DFT results

1. MgSc3S4 in I4/mmm, #139: r2SCAN ε″ (interband, 3 eV) 0.45, ε″ (interband, 5 eV) 5.6
2. Sr3Pt2Sb3 in Cmcm, #63: r2SCAN+rVV10 ε″ (interband, 3 eV) 12, ε″ (interband, 5 eV) 7.4
3. Pt2Cu in Pnma, #62: r2SCAN ε″ (interband, 0.5 eV) 203, ε″ (interband, 0.75 eV) 96, ε″ (interband, 1 eV) 54, ε″ (interband, 1.25 eV) 37, ε″ (interband, 1.5 eV) 27, ε″ (interband, 2 eV) 18
4. YNiPd in Imma: r2SCAN ε″ (interband, 0.5 eV) 62, ε″ (interband, 0.75 eV) 66, ε″ (interband, 1 eV) 46, ε″ (interband, 1.25 eV) 31, ε″ (interband, 1.5 eV) 32, ε″ (interband, 2 eV) 27
5. ZrPtZn2 in Cmcm: r2SCAN ε″ (interband, 0.5 eV) 82, ε″ (interband, 0.75 eV) 49, ε″ (interband, 1 eV) 36, ε″ (interband, 1.25 eV) 28, ε″ (interband, 1.5 eV) 23, ε″ (interband, 2 eV) 18
6. Y3Mg4Pd4 in Immm, #71: r2SCAN ε″ (interband, 3 eV) 6.8, ε″ (interband, 5 eV) 4.8
7. Pd6AlSe2 in I4mm: r2SCAN ε″ (interband, 0.5 eV) 49, ε″ (interband, 0.75 eV) 38, ε″ (interband, 1 eV) 45, ε″ (interband, 1.25 eV) 40, ε″ (interband, 1.5 eV) 38, ε″ (interband, 2 eV) 23
8. Pt3Ga2Bi in Cmcm: r2SCAN ε″ (interband, 3 eV) 11, ε″ (interband, 5 eV) 8.8